Calculated properties

r2SCAN meta-GGA gives the complex formed by a beryllium substitutional on gallium and an interstitial hydrogen atom in GaN (charge 0, C3v symmetry, local vibrational mode: the 3rd highest of 5, in a phonon gap) (remark: its lab check passed, but had no case like this) a harmonic wavenumber of 522 cm-1, a harmonic wavenumber (D in place of the defect's H) of 517 cm-1 and a harmonic wavenumber (¹⁵N in place of ¹⁴N at an N 1.01 Å from the defect's H) of 515 cm-1.
r²SCAN+rVV10 gives the band of the antisymmetric Hf-Cl stretch of Cl bonded to Hf (mixed with the skeletal bend at In bonded to six O; the higher in wavenumber of 2 such; one mode per cell) at the reacting site after the step O-H* + HfCl4 → O-HfCl3* + HCl on In2O3(111) (bixbyite, hydroxylated, 3.4 bridging OH/nm²) (1.8 nm² surface cell) (remark: such values missed their lab check in r2SCAN+rVV10; the product may have lower forms; less sure, as it couples to atoms that were held) a harmonic wavenumber of 372 cm-1 and a harmonic wavenumber with D in place of H of 357 cm-1.
r²SCAN+rVV10 predicts that the band of the torsion of CH3 bonded to N (mixed with the torsion of CH3 bonded to Si; the lower in wavenumber of 2 such; one mode per cell) at the reacting site after the step O-H* + SiMe2(NMe2)2 → O-SiMe2(NMe2)* + HNMe2 on hydroxyl-terminated monoclinic HfO2(-111) with 2.3 terminal and 2.3 bridged OH per nm² (1.3 nm² surface cell) (remark: such values missed their lab check in r2SCAN+rVV10; the product may have lower forms) has a harmonic wavenumber of 308 cm-1 and a harmonic wavenumber with D in place of H of 234 cm-1.
DFT (PBEsol) gives the band of the Ge-H stretch of GeH bonded to three Ge (2 modes per cell) at the reacting site before the step SiH3* → SiH* + H2(g) (at two bonded surface atoms (Ge-SiH3 and Ge-H)) on Ge(110) surface with all other sites capped by H (1.4 nm² surface cell) a harmonic wavenumber (intensity-weighted mean) of 1990 cm-1.
r²SCAN+rVV10 gives the band of the Mo-Cl stretch of Cl bonded to Mo (mixed with the motion of the slab's own bonds; one mode per cell) at the reacting site after the step Si-H* + MoO2Cl2 → Si-MoO2Cl* + HCl on H/Si(110) at 1 ML coverage (one H atop each surface Si) (1.3 nm² surface cell) (remark: the product may have lower forms) a harmonic wavenumber of 447 cm-1 and a harmonic wavenumber with D in place of H of 443 cm-1.
r²SCAN+rVV10 predicts that the band of the O-H stretch of weakly hydrogen-bonded OH bonded to Si (the higher in wavenumber of 2 such; one mode per cell) at the reacting site after the step Hf-O-H* + ZrCl4 → Hf-O-ZrCl3* + HCl (earlier: HfCl4 binds at O-H and loses Cl as HCl, then H2O replaces the grafted group's Cl with OH, releasing HCl (three times)) on α-cristobalite SiO2(101) with 4.9 single silanols per nm² (1.6 nm² cell) (remark: such values missed their lab check in r2SCAN+rVV10; the product may have lower forms) has a harmonic wavenumber of 3694 cm-1 and a harmonic wavenumber with D in place of H of 2690 cm-1.
r²SCAN+rVV10 predicts that the band of the wag of OH2 bonded to Al (the lower in wavenumber of 2 such; one mode per cell) on AlN(0001), with OH on three in four of the top Al atoms and H2O on the rest (1.0 nm² cell) (remark: the slab has an unscreened polarization field; noisy force constants) has a harmonic wavenumber of 997 cm-1.
DFT (PBEsol) gives the band of the bend of CH bonded to two C (mixed with the bend of OH bonded to two Al and Hf; the 5th highest in wavenumber of 7 such; one mode per cell) at the reacting site after the step O-H* + Hf(MeCp)2Me(OMe) → O-Hf(MeCp)2(OMe)* + CH4 on hydroxylated α-Al2O3(0001) (15.3 bridging OH/nm²) (1.4 nm² surface cell) (remark: such values missed their lab check in r2SCAN+rVV10; the product may have lower forms) a harmonic wavenumber of 860 cm-1.
ωB97X-D3(BJ) predicts that gaseous BF2Br (name: bromodifluoroborane) has a harmonic wavenumber (mode 1 of 6 in ascending order) of 296 cm-1, a harmonic wavenumber (mode 2 of 6 in ascending order) of 353 cm-1, a harmonic wavenumber (mode 3 of 6 in ascending order) of 573 cm-1, a harmonic wavenumber (mode 4 of 6 in ascending order) of 636 cm-1, a harmonic wavenumber (mode 5 of 6 in ascending order) of 1225 cm-1 and a harmonic wavenumber (mode 6 of 6 in ascending order) of 1443 cm-1.
HSE06 at r²SCAN's lattice predicts that Be on Ga's site next to Cl on O's site in β-Ga2O3 [C2/m] (charge 0, at a 4-fold site of Ga and a 3-fold site of O, Cs symmetry, local vibrational mode: the 2nd highest of 2) (remark: its lab check passed, but had no case like this; may lie within the host's longitudinal optical band) has a harmonic wavenumber of 827 cm-1.
HSE06 at r²SCAN's lattice predicts that the complex formed by an aluminum substitutional on silicon and an interstitial hydrogen atom in zircon-type HfSiO4 (charge 0, C1 symmetry, local vibrational mode: the 3rd highest of 4, a bend or wag of H across its bond to O, in a phonon gap) (remark: its lab check passed, but had no case like this) has a harmonic wavenumber of 784 cm-1.
ωB97X-D3(BJ) gives gaseous ZnFBr⁻ (doublet, anion of: bromofluorozinc) a harmonic wavenumber (mode 1 of 3 in ascending order) of 109 cm-1, a harmonic wavenumber (mode 2 of 3 in ascending order) of 208 cm-1 and a harmonic wavenumber (mode 3 of 3 in ascending order) of 490 cm-1.
HSE06 at r²SCAN's lattice predicts that the complex formed by a titanium substitutional on zirconium and an oxygen interstitial in baddeleyite (ZrO2) (charge 0, C1 symmetry, local vibrational mode: the only one, mainly a stretch of O-O) (remark: its lab check passed, but had no case like this; the structure may be metastable in r2SCAN) has a harmonic wavenumber of 985 cm-1.
DFT (PBEsol) gives the band of the rock of NH2 bonded to Hf and Si (mixed with the twist of NH2 bonded to Hf and Si; one mode per cell) at the reacting site after the step N-H* + Hf(OMe)4 → N-Hf(OMe)3* + MeOH on (0001) surface of β-Si3N4 bearing 6.0 NH2 and 6.0 NH per square nanometer (1.5 nm² surface cell) (remark: such values missed their lab check in r2SCAN+rVV10; the product may have lower forms; less sure, as it couples to atoms that were held) a harmonic wavenumber of 832 cm-1.
RPBE at r²SCAN's lattice predicts that the complex formed by a nitrogen substitutional on oxygen and an interstitial hydrogen atom in MgO (charge 0, C3v symmetry, local vibrational mode: the 2nd highest of 2, a bend or wag of H across its bond to N, 2-fold degenerate) has a harmonic wavenumber of 1211 cm-1.
PBEsol at r²SCAN's lattice predicts that a nitrogen substitutional on silicon in zinc-blende SiGe (an ordered alloy, charge +1, Td symmetry, local vibrational mode: the only one, 3-fold degenerate) has a harmonic wavenumber (64-site cell, one k-point) of 411 cm-1.
RPBE at r²SCAN's lattice predicts that the complex formed by a lithium substitutional on zinc and an interstitial hydrogen atom in monoclinic InGaZnO4 [P2/m, No. 10] (Ga and Zn ordered in rows, charge 0, C1 symmetry, local vibrational mode: the 2nd highest of 3, a bend or wag of H across its bond to O) has a harmonic wavenumber of 1238 cm-1.
ωB97X-D3(BJ) predicts that gaseous [(LiH)2]⁺ (doublet, cation of: lithium hydride dimer) has a harmonic wavenumber (mode 1 of 6 in ascending order) of 334 cm-1, a harmonic wavenumber (mode 2 of 6 in ascending order) of 420 cm-1, a harmonic wavenumber (mode 3 of 6 in ascending order) of 465 cm-1, a harmonic wavenumber (mode 4 of 6 in ascending order) of 971 cm-1, a harmonic wavenumber (mode 5 of 6 in ascending order) of 1107 cm-1 and a harmonic wavenumber (mode 6 of 6 in ascending order) of 1179 cm-1.
HSE06 hybrid DFT predicts that the complex formed by a nitrogen substitutional on sulfur and a niobium substitutional on molybdenum in 2H-MoS2 (2H polytype, at the measured lattice, charge 0, Cs symmetry, local vibrational mode: the 3rd highest of 4) has a harmonic wavenumber of 546 cm-1.
ωB97X-D3(BJ) predicts that gaseous SiH(SH)⁺ (doublet, cation of: hydrido(sulfanyl)silicon) has a harmonic wavenumber (mode 1 of 6 in ascending order) of 490 cm-1, a harmonic wavenumber (mode 2 of 6 in ascending order) of 567 cm-1, a harmonic wavenumber (mode 3 of 6 in ascending order) of 638 cm-1, a harmonic wavenumber (mode 4 of 6 in ascending order) of 847 cm-1, a harmonic wavenumber (mode 5 of 6 in ascending order) of 2209 cm-1 and a harmonic wavenumber (mode 6 of 6 in ascending order) of 2692 cm-1.
DFT (PBEsol) predicts that the band of the antisymmetric Ru-N stretch of NH bonded to N and two Ru (mixed with the skeletal bend at NH bonded to N and two Ru; one mode per cell) at the reacting site after the step N2H4 → NHNH2* + H* (N2H4 dissociates at a bond to H) on pristine Ru(0001) (1.0 nm² surface cell) (remark: such values missed their lab check in r2SCAN+rVV10; the product may have lower forms) has a harmonic wavenumber of 363 cm-1.
RPBE at r²SCAN's lattice predicts that the complex formed by a silicon-on-carbon antisite defect and a vanadium substitutional on silicon in 4H-SiC (4H polytype, charge +2, Cs symmetry, local vibrational mode: the 3rd highest of 5, mostly of atoms other than the defect's Si, in a phonon gap) (remark: its lab check passed, but had no case like this) has a harmonic wavenumber of 680 cm-1.
ωB97X-D3(BJ) gives gaseous WF(OH)⁻ (quartet, anion of: fluoro(hydroxo)tungsten) a harmonic wavenumber (mode 1 of 6 in ascending order) of 32 cm-1, a harmonic wavenumber (mode 2 of 6 in ascending order) of 152 cm-1, a harmonic wavenumber (mode 3 of 6 in ascending order) of 536 cm-1, a harmonic wavenumber (mode 4 of 6 in ascending order) of 610 cm-1, a harmonic wavenumber (mode 5 of 6 in ascending order) of 667 cm-1 and a harmonic wavenumber (mode 6 of 6 in ascending order) of 3798 cm-1.
PBEsol at r²SCAN's lattice predicts that the complex formed by a silicon substitutional on hafnium and an interstitial hydrogen atom in monoclinic HfZrO4 [Pc, No. 7] (polar orthorhombic phase, Hf and Zr in alternate (001) planes, charge -1, C1 symmetry, local vibrational mode: the highest of 6, mainly a stretch of Si-H) has a harmonic wavenumber of 2584 cm-1.
r2SCAN meta-GGA gives interstitial H next to interstitial H in cubic BAs [F-43m] (charge 0, C3v symmetry, local vibrational mode: the highest of 6, mainly a stretch of B-H) (remark: the cell may be too small) a harmonic wavenumber of 2621 cm-1, a harmonic wavenumber (64-site cell, one k-point) of 2607 cm-1, a harmonic wavenumber (D in place of H at both of the defect's H) of 1918 cm-1 and a harmonic wavenumber (¹⁰B in place of ¹¹B at a B 1.18 Å from the defect's H) of 2630 cm-1.
ωB97X-D3(BJ) predicts that gaseous GaH2F⁺ (doublet, rearranged, cation of: fluorodihydridogallium) has a harmonic wavenumber (mode 1 of 6 in ascending order) of 196 cm-1, a harmonic wavenumber (mode 2 of 6 in ascending order) of 232 cm-1, a harmonic wavenumber (mode 3 of 6 in ascending order) of 333 cm-1, a harmonic wavenumber (mode 4 of 6 in ascending order) of 382 cm-1, a harmonic wavenumber (mode 5 of 6 in ascending order) of 1644 cm-1 and a harmonic wavenumber (mode 6 of 6 in ascending order) of 3928 cm-1.